Computed values

| formula | space group | theory | remark | result |
|---|---|---|---|---|
| Hf₆CoGeSb | #174 | r2SCAN | the crystal is unstable | energy released on reaction with solid magnesium 0.44 eV per Mg atom |
| HoPtAl | #62 | r2SCAN | - | energy released on reaction with solid magnesium 0.00 eV per Mg atom; first-step mass gain due to Mg uptake 0.0 % |
| Hf₆RuSb₂ | #189 | r2SCAN | the crystal is unstable | energy released on reaction with solid magnesium 0.43 eV per Mg atom |
| Ti₃TaN | #221 | r2SCAN | - | energy released on reaction with solid magnesium 0.00 eV per Mg atom; first-step mass gain due to Mg uptake 0.0 % |
| Ti₃N | #166 | r2SCAN | - | energy released on reaction with solid magnesium 0.00 eV per Mg atom; first-step mass gain due to Mg uptake 0.0 % |
| Nd2PtSi3 | P6222 | r2SCAN | - | energy released on reaction with solid magnesium 0.05 eV per Mg atom; first-step mass gain due to Mg uptake 23.5 % |
| MgZr3N | P3m1 | r2SCAN | the crystal is unstable | energy released on reaction with solid magnesium 0.01 eV per Mg atom |
| HoZrPt | P-62m | r2SCAN | the crystal is unstable | energy released on reaction with solid magnesium 0.33 eV per Mg atom |